Calculated properties

crystal  space group  case  method  surface formation energy [J m-2]
BiSn<sub>2</sub>Pt<sub>3</sub>Hf<sub>2</sub>Lu  C222<sub>1</sub>  (401) face  r2SCAN meta-GGA  1.64
Mo<sub>2</sub>W<sub>2</sub>C<sub>3</sub>  Pmn2<sub>1</sub>  (120) face  r2SCAN meta-GGA  3.17